Simulation summary

According to r²SCAN, Ca₃OS₄Ti (space group #2) has a volume of 21.1 Å³ per atom.
According to r2SCAN+U, NiHf2O5 (space group C2/m) has a net moment of 0.05 μB per atom.
At the r2SCAN+rVV10 level, rhombohedral AgBiSe2 (space group R-3m) shows a bulk modulus of 66 GPa.
At the r2SCAN+U level, F₄PtTi (space group #14) (remark: the magnetic order is undecided) shows a largest atomic moment of 0.06 μB, a magnetisation of 0.00 T, a size of the spin polarisation at Fermi level of 27 % and a lead of parallel spins over the best other order of 3 meV per magnetic atom.